Compound & Space group & Theory & Remark & Result \\
\hline
Mg2Ge3O8 & C2/m & OFR2 & - & m$_{h}$* (harmonic average over directions) 2.625 mₑ \\
AlGa$_{2}$SbO$_{7}$ & Cm, No. 8 & r2SCAN & - & m$_{h}$* (harmonic average over directions) 3.541 mₑ \\
In2AlGaSe4 & C2 & r2SCAN & - & m$_{h}$* (harmonic average over directions) 0.460 mₑ \\
RbCdAsF$_{6}$ & P312, No. 149 & r2SCAN+D3(BJ)-ATM & doubtful & m$_{h}$* (harmonic average over directions) 6.360 mₑ \\
ordered Mg$_{0.25}$Zn$_{0.75}$S$_{0.25}$Te$_{0.75}$ & R3m, No. 160 & r2SCAN & - & m$_{h}$* (harmonic average over directions) 0.309 mₑ \\
Sc$_{3}$AlO$_{6}$ & P$\bar{3}$m1, No. 164 & mTASK & - & m$_{h}$* (harmonic average over directions) 1.017 mₑ \\
BaGe$_{2}$F$_{6}$ & Immm, No. 71 & r2SCAN & - & m$_{h}$* (harmonic average over directions) 1.971 mₑ \\
ordered InSnI$_{0.5}$Br$_{2.5}$ & Cm, No. 8 & r2SCAN & - & m$_{h}$* (harmonic average over directions) 0.714 mₑ; maximum zone-centre phonon frequency ω$_{max}$ of the modelled cell 172.6 cm^-1; formation energy referenced to the C2/m phases of InSnI$_{3}$ and InSnBr$_{3}$ 2.548 meV/atom \\
Mo3S5Se & R3 & r2SCAN+rVV10 & doubtful & m$_{h}$* (harmonic average over directions) 1.171 mₑ \\
ordered Cd$_{0.5}$Zn$_{0.5}$Se$_{0.25}$Te$_{0.75}$ & Cm, No. 8 & SOGGA & - & m$_{h}$* (harmonic average over directions) 0.144 mₑ \\
RbKPdCl4 & Pmmm & vdW-DF2 & doubtful & m$_{h}$* (harmonic average over directions) 3.006 mₑ \\
PbAlBHfSe$_{6}$ & R3, No. 146 & LAK & - & m$_{h}$* (harmonic average over directions) 0.754 mₑ \\
RbInPH & P6$_{3}$mc, No. 186 & PBEsol & - & m$_{h}$* (harmonic average over directions) 0.256 mₑ; shear modulus (VRH average) 20.86 GPa; E$_{Hill}$ 51.57 GPa; stiffness matrix element C11 73.66 GPa; stiffness matrix element C12 28.47 GPa \\
NaCdP & F$\bar{4}$3m, No. 216 & r2SCAN & - & m$_{h}$* (harmonic average over directions) 0.141 mₑ \\
Sr$_{2}$PbO$_{4}$ (strontium orthoplumbate) & I4/mmm, No. 139 & MVS & - & m$_{h}$* (harmonic average over directions) 1.470 mₑ \\
ordered Cs$_{0.5}$Li$_{0.5}$ZnP & P$\bar{3}$m1, No. 164 & vdW-DF & - & m$_{h}$* (harmonic average over directions) 0.250 mₑ \\